InGaS₃ in Cmc2₁, -2.4% biaxial strain parallel to (010)
functional: PBEsol+D3
remark: doubtful
direction-averaged hole mass m_h (harmonic mean): 0.814 m_e

ScTlF6 in R-3, on the lattice of InTlF6
functional: PBEsol
remark: doubtful
direction-averaged hole mass m_h (harmonic mean): 5.927 m_e

Cs₆RbKCu₄P₄ in Cm
functional: PBEsol
direction-averaged hole mass m_h (harmonic mean): 1.073 m_e

PbCd4Se5 in Imm2, -4.5% uniaxial strain along [001]
functional: PBEsol
remark: doubtful
direction-averaged hole mass m_h (harmonic mean): 4.044 m_e

ordered Ge₀.₇₅Si₀.₂₅ in C2/m, +1.5% axial strain in the [100] direction
functional: r²SCAN
direction-averaged hole mass m_h (harmonic mean): 0.105 m_e

NaNbS₂ in P6̄m2, -1% biaxial strain parallel to (0001)
functional: LDA+SOC
direction-averaged hole mass m_h (harmonic mean): 0.663 m_e

CaAt2 in P-3m1, +3% biaxial strain in the (0001) plane
functional: r2SCAN+rVV10
direction-averaged hole mass m_h (harmonic mean): 0.521 m_e
E_strain: 7.105 meV atom⁻¹
mean biaxial stress (tension positive): 0.877 GPa

CCl3F3Pb in C2/m
functional: LDA
remark: doubtful
direction-averaged hole mass m_h (harmonic mean): 3.784 m_e

Cu2AlInO4 in R-3m, on the lattice of Cu2InGaO4
functional: r²SCAN
remark: doubtful
direction-averaged hole mass m_h (harmonic mean): 3.656 m_e

C7H8N4O in P21
functional: LDA
direction-averaged hole mass m_h (harmonic mean): 2.748 m_e

ordered CuI₀.₇₅Cl₀.₂₅ in P4̄3m, -0.5% biaxial strain parallel to (001)
functional: GLLB-SC
direction-averaged hole mass m_h (harmonic mean): 0.477 m_e

PbMg₇S₆Se₂ in P3m1, using the CdMg₇S₆Se₂ cell parameters
functional: PBEsol
direction-averaged hole mass m_h (harmonic mean): 3.238 m_e